{"formula": "LaRhNiGa2", "sg": "P4/nmm", "xc": "BEEF-vdW", "remark": "doubtful: it includes the strain energy of another functional's geometry", "formation energy per atom [eV per atom]": -0.70}